Task: estimate the HSE06 on r2SCAN+rVV10 geometries result for Cd-alloyed rock-salt MgO containing 1 Cd in place of Mg per 16 formula units (stress-free, space group Im-3m) (remark: not checked against measurements).
Answer: theoretical E_g 5.75 eV